{"compound": "Pd7Tl", "space_group": "No. 123", "method": "r2SCAN", "rigidity modulus [GPa]": 41, "Young's modulus of elasticity [GPa]": 112}
{"compound": "Cs9K3Mn2W4O24", "space_group": "No. 1", "method": "r2SCAN+U", "rigidity modulus [GPa]": 8, "Young's modulus of elasticity [GPa]": 22}
{"compound": "Ni3Cd2Sn", "space_group": "No. 191", "method": "r2SCAN", "rigidity modulus [GPa]": 55, "Young's modulus of elasticity [GPa]": 142}
{"compound": "NaLa2Th3", "space_group": "No. 164", "method": "r2SCAN", "rigidity modulus [GPa]": 16, "Young's modulus of elasticity [GPa]": 41}
{"compound": "Pd6Se", "space_group": "No. 123", "method": "PBEsol", "rigidity modulus [GPa]": 49, "Young's modulus of elasticity [GPa]": 134}
{"compound": "Pd6Pb2B", "space_group": "No. 225", "method": "r2SCAN", "rigidity modulus [GPa]": 18, "Young's modulus of elasticity [GPa]": 51}
{"compound": "Sc6Ni3Zn2", "space_group": "No. 139", "method": "r2SCAN", "rigidity modulus [GPa]": 45, "Young's modulus of elasticity [GPa]": 117}
{"compound": "SrScGe", "space_group": "I4/mmm", "method": "r2SCAN", "rigidity modulus [GPa]": 38, "Young's modulus of elasticity [GPa]": 89}
{"compound": "Ni2Pd4AgAu3", "space_group": "No. 99", "method": "r2SCAN+rVV10", "rigidity modulus [GPa]": 49, "Young's modulus of elasticity [GPa]": 135}
{"compound": "Ni21OsO22", "space_group": "No. 2", "method": "r2SCAN+U", "rigidity modulus [GPa]": 90, "Young's modulus of elasticity [GPa]": 237}
{"compound": "Ba2PtAu2", "space_group": "C2/m", "method": "r2SCAN", "rigidity modulus [GPa]": 14, "Young's modulus of elasticity [GPa]": 37}
{"compound": "Fe2MnGa", "space_group": "No. 11", "method": "r2SCAN", "rigidity modulus [GPa]": 70, "Young's modulus of elasticity [GPa]": 179}
{"compound": "Hf3TaNi4InSn3", "space_group": "No. 115", "method": "r2SCAN", "rigidity modulus [GPa]": 85, "Young's modulus of elasticity [GPa]": 214}
{"compound": "Ba6Ti3Te2O18", "space_group": "No. 44", "method": "r2SCAN", "rigidity modulus [GPa]": 57, "Young's modulus of elasticity [GPa]": 138}
{"compound": "LiGeO2F", "space_group": "No. 6", "method": "r2SCAN+rVV10", "rigidity modulus [GPa]": 98, "Young's modulus of elasticity [GPa]": 244}
{"compound": "NH4Cd2ClF4", "space_group": "No. 62", "method": "r2SCAN", "rigidity modulus [GPa]": 19, "Young's modulus of elasticity [GPa]": 50}